DFT results

At the DFT-r2SCAN level, Y6C2NTe3 [C2/m] shows a lattice constant a of 6.621 Å, a lattice constant b of 11.46 Å, a lattice constant c of 7.271 Å, a density of 6.026 g/cm³, a mean distance to the nearest neighbour of 2.693 Å and a β of the conventional cell of 107.7 °.
According to DFT-r2SCAN, intermetallic Ti2W5 [Fmmm] has a lattice constant a of 3.170 Å, a lattice constant b of 4.509 Å and a lattice constant c of 31.38 Å.